Computed values

| Crystal | Space group | System | Theory | DOS within ~0.4 eV of EF [states/eV per atom] |
|---|---|---|---|---|
| NbIr3 | No. 221 | substitutional Si on the Ir site, substitution level 1/24 | r2SCAN meta-GGA | 0.362 |